Al3As5B2 (space group No. 160) / r2SCAN (remark: doubtful: the k-mesh, or the interpolation on it, may be too coarse) / c-axis component of the lattice thermal conductivity tensor at 300 K 25.64 W/mK